DFT results

Crystal  Symmetry  System  Method  Remark  Mean electron mass [electron masses]
ordered Sn$_{0.5}$Si$_{0.5}$O$_2$  P2  -  DFT-r2SCAN  -  0.48
InGa5P6  P3m1  -  DFT (LDA)  -  0.17
Bi$_2$Se$_2$Te  -  2D form  rSCAN  -  0.11
ordered Hf$_{0.75}$Ti$_{0.25}$S$_2$  P2/m  +1.5% biaxial strain parallel to (001), zero out-of-plane strain  PBE+D3(BJ)  doubtful  0.66
ordered Tl$_3$Si$_{0.5}$Ge$_{0.5}$F$_7$  Cmmm  -  DFT-PBEsol  -  0.48
NbNaO$_3$  Amm2  -  DFT-PBEsol  -  0.48
Bi$_2$BaTe$_4$  -  2D form  GLLB-SC  -  0.15
cotunnite-type SnCl2  Pnma  +4.5% biaxial strain in the (100) plane  vdW-DF  doubtful  0.98
Sr$_2$OTe  R$\bar{3}$m  -  DFT (LDA)  -  0.39
Re$_2$AuNaO$_8$  I$\bar{4}$  at 6 GPa  DFT-PBE  -  0.78
layered NbLiO$_2$  -  -3.6% strain along [0001], no Poisson relaxation  DFT-PBE  -  1.56
B2O3  R-3c  -  r2SCAN+rVV10  -  0.68